Calculated properties

Li2PaPuSe4 (P2/m) was studied in DFT-r2SCAN, where its Fermi-level DOS projected onto Pa 6d orbitals (per eV per Pa atom) equals 0.33, its Fermi-level DOS projected onto Pa 5f orbitals (per eV per Pa atom) equals 1.04, its Fermi-level DOS projected onto Pu 6d orbitals (per eV per Pu atom) equals 0.16, its Fermi-level DOS projected onto Pu 5f orbitals (per eV per Pu atom) equals 1.12 and its Fermi-level DOS projected onto Se 4p orbitals (per eV per Se atom) equals 0.037.
Within DFT-r2SCAN, ZrPd4Au7 (P-1) is found to have a Fermi-level DOS projected onto Zr 4d orbitals (per eV per Zr atom) of 0.82, a Fermi-level DOS projected onto Pd 4d orbitals (per eV per Pd atom) of 0.25 and a Fermi-level DOS projected onto Au 5d orbitals (per eV per Au atom) of 0.10.
SrFeCoGe2 (I-4m2) was studied in DFT-r2SCAN, where its Fermi-level DOS projected onto Sr 4d orbitals (per eV per Sr atom) equals 0.15, its Fermi-level DOS projected onto Fe 3d orbitals (per eV per Fe atom) equals 0.91, its Fermi-level DOS projected onto Co 3d orbitals (per eV per Co atom) equals 0.57, its Fermi-level DOS projected onto Ge 4s orbitals (per eV per Ge atom) equals 0.028 and its Fermi-level DOS projected onto Ge 4p orbitals (per eV per Ge atom) equals 0.18.
HfMn6Co6 (Immm) was studied in DFT-r2SCAN, where its Fermi-level DOS projected onto Hf 5d orbitals (per eV per Hf atom) equals 0.57, its Fermi-level DOS projected onto Mn 3d orbitals (per eV per Mn atom) equals 0.45 and its Fermi-level DOS projected onto Co 3d orbitals (per eV per Co atom) equals 0.58.
Within DFT-r2SCAN, Cr5Ir6Si (Immm) is found to have a Fermi-level DOS projected onto Cr 3d orbitals (per eV per Cr atom) of 0.49, a Fermi-level DOS projected onto Ir 5d orbitals (per eV per Ir atom) of 0.35 and a Fermi-level DOS projected onto Si 3p orbitals (per eV per Si atom) of 0.14.
Ac2Fe2Ge2C (C2/m) was studied in DFT-r2SCAN, where its Fermi-level DOS projected onto Ac 6d orbitals (per eV per Ac atom) equals 0.10, its Fermi-level DOS projected onto Ac 5f orbitals (per eV per Ac atom) equals 0.025, its Fermi-level DOS projected onto Fe 3d orbitals (per eV per Fe atom) equals 0.16, its Fermi-level DOS projected onto Ge 4s orbitals (per eV per Ge atom) equals 0.006, its Fermi-level DOS projected onto Ge 4p orbitals (per eV per Ge atom) equals 0.080 and its Fermi-level DOS projected onto C 2p orbitals (per eV per C atom) equals 0.034.
Within DFT-r2SCAN, Ti2VZnC (P4/mmm) is found to have a Fermi-level DOS projected onto Ti 3d orbitals (per eV per Ti atom) of 0.89, a Fermi-level DOS projected onto V 3d orbitals (per eV per V atom) of 0.95, a Fermi-level DOS projected onto Zn 3d orbitals (per eV per Zn atom) of 0.024 and a Fermi-level DOS projected onto C 2p orbitals (per eV per C atom) of 0.044.
Within DFT-r2SCAN, Sc3Te2S2 (C2/m) is found to have a Fermi-level DOS projected onto Sc 3d orbitals (per eV per Sc atom) of 0.59, a Fermi-level DOS projected onto Te 5s orbitals (per eV per Te atom) of 0.001, a Fermi-level DOS projected onto Te 5p orbitals (per eV per Te atom) of 0.059 and a Fermi-level DOS projected onto S 3p orbitals (per eV per S atom) of 0.036.
Y3Mg3Rh2Au (P-62m) was studied in DFT-r2SCAN, where its Fermi-level DOS projected onto Y 4d orbitals (per eV per Y atom) equals 0.85, its Fermi-level DOS projected onto Rh 4d orbitals (per eV per Rh atom) equals 0.28 and its Fermi-level DOS projected onto Au 5d orbitals (per eV per Au atom) equals 0.057.
Within DFT-r2SCAN, Hf3NbSn2C2 (P3m1) is found to have a Fermi-level DOS projected onto Hf 5d orbitals (per eV per Hf atom) of 0.48, a Fermi-level DOS projected onto Nb 4d orbitals (per eV per Nb atom) of 1.32, a Fermi-level DOS projected onto Sn 5s orbitals (per eV per Sn atom) of 0.033, a Fermi-level DOS projected onto Sn 5p orbitals (per eV per Sn atom) of 0.25 and a Fermi-level DOS projected onto C 2p orbitals (per eV per C atom) of 0.070.
Within DFT-r2SCAN, IrCu2Zn6 (P-3m1) is found to have a Fermi-level DOS projected onto Ir 5d orbitals (per eV per Ir atom) of 0.62, a Fermi-level DOS projected onto Cu 3d orbitals (per eV per Cu atom) of 0.098 and a Fermi-level DOS projected onto Zn 3d orbitals (per eV per Zn atom) of 0.008.
V5CrGa2 (I4/mmm) was studied in DFT-r2SCAN, where its Fermi-level DOS projected onto V 3d orbitals (per eV per V atom) equals 0.74, its Fermi-level DOS projected onto Cr 3d orbitals (per eV per Cr atom) equals 0.35, its Fermi-level DOS projected onto Ga 4s orbitals (per eV per Ga atom) equals 0.012 and its Fermi-level DOS projected onto Ga 4p orbitals (per eV per Ga atom) equals 0.058.
Within DFT-r2SCAN, AlB2-type ThNi2 is found to have a Fermi-level DOS projected onto Th 6d orbitals (per eV per Th atom) of 0.96, a Fermi-level DOS projected onto Th 5f orbitals (per eV per Th atom) of 0.24 and a Fermi-level DOS projected onto Ni 3d orbitals (per eV per Ni atom) of 0.77.
Within r2SCAN+rVV10, SnSbTe3 (P21/m) is found to have a Fermi-level DOS projected onto Sn 5s orbitals (per eV per Sn atom) of 0.36, a Fermi-level DOS projected onto Sn 5p orbitals (per eV per Sn atom) of 0.087, a Fermi-level DOS projected onto Sb 5s orbitals (per eV per Sb atom) of 0.11, a Fermi-level DOS projected onto Sb 5p orbitals (per eV per Sb atom) of 0.12, a Fermi-level DOS projected onto Te 5s orbitals (per eV per Te atom) of 0.009 and a Fermi-level DOS projected onto Te 5p orbitals (per eV per Te atom) of 0.52.
Cu2CoTi3S8 (R-3m) was studied in DFT-r2SCAN, where its Fermi-level DOS projected onto Cu 3d orbitals (per eV per Cu atom) equals 0.096, its Fermi-level DOS projected onto Co 3d orbitals (per eV per Co atom) equals 0.84, its Fermi-level DOS projected onto Ti 3d orbitals (per eV per Ti atom) equals 0.90 and its Fermi-level DOS projected onto S 3p orbitals (per eV per S atom) equals 0.13.
Within DFT-r2SCAN, Hf2VPt (P4/mmm) is found to have a Fermi-level DOS projected onto Hf 5d orbitals (per eV per Hf atom) of 0.67, a Fermi-level DOS projected onto V 3d orbitals (per eV per V atom) of 0.66 and a Fermi-level DOS projected onto Pt 5d orbitals (per eV per Pt atom) of 0.20.